Computed values

With optB88-vdW//rev-vdW-DF2, we obtain for the reaction Ir(EtCp)(cod)* + H* → Ir(cod)* + EtCpH* on Ir(211) (EtCpH: 1-ethylcyclopentadiene, cod: 1,5-cyclooctadiene) (remark: this method puts whole depositions too far uphill; an adsorbate's ring lies on the surface, and has nearly left its metal) a ΔE of reaction with adsorbates at infinite separation of -1.52 eV.

With RPBE//rev-vdW-DF2, we obtain for dissociation of adsorbed cyclo[CCHCH₂CHCHCHCHCH] into cyclo[CCCH₂CHCHCHCHCH]* and H* on Rh(100) (remark: not checked against measurements) a ΔE of reaction with adsorbates at infinite separation of -0.04 eV.